Computed values

cubic AuGa (space group No. 221)
functional: r2SCAN
total magnetic moment per atom: 0.00 μ_B/atom

rhombohedral Li4Sn3O8 (space group No. 166)
functional: r2SCAN
remark: the crystal is unstable
energy required to liberate one O2 molecule: 4.77 eV per molecule